Calculated properties

tetragonal ordered Hf₀.₅Ti₀.₅N(001) slab (I4₁/amd, no. 141) by r2SCAN -> surface energy 1.5 J/m2
orthorhombic Ta1 W1(010) slab (Cmmm, no. 65) by r2SCAN -> surface energy 3.1 J/m2
trirutile ZnTa₂O₆(110) slab by r2SCAN -> surface energy 0.9 J/m2
hexagonal N3 Re4 V1(0001) slab (P6̄m2, no. 187) by r2SCAN -> surface energy 1.3 J/m2
P2Te2S (R-3m), (10-11) surface by r2SCAN+rVV10 (remark: perhaps lowered by a distortion) -> surface energy 0.2 J/m2
orthorhombic Be3 Mo1 N4(110) slab (Pmn2₁, no. 31) by r2SCAN -> surface energy 1.1 J/m2
rhombohedral C3 Ga2 N6(112̄0) slab (R3̄c, no. 167) by r2SCAN -> surface energy 0.5 J/m2
triclinic Al4 F24 K1 Na11(101̄) slab (P1, no. 1) by r2SCAN -> surface energy 0.5 J/m2
BaPt3Zn2 (P6/mmm), (11-21) surface by r2SCAN -> surface energy 1.2 J/m2
Ba3Bi2O (Cmcm), (150) surface by r2SCAN+rVV10 -> surface energy 0.5 J/m2
Si5As2 (Cmcm), (010) surface by r2SCAN -> surface energy 0.8 J/m2
Al3BS6 (P63), (0001) surface by r2SCAN -> surface energy 0.3 J/m2